Ta$_3$MoRu$_4$Au$_4$ in #44 by MACE-MPA-0 (machine-learned potential) (remark: doubtful: the cell and its end members may not have kept one structure) => energy relative to the composition-weighted average of TaRuAu and MoRuAu in their I4mm forms 8.221 meV atom⁻¹
intermetallic TaMoRu2Au2 in Amm2, No. 38 by LDA (remark: doubtful: it includes the strain energy of another functional's geometry) => energy relative to the composition-weighted average of TaRuAu and MoRuAu in their I4mm forms 13.11 meV atom⁻¹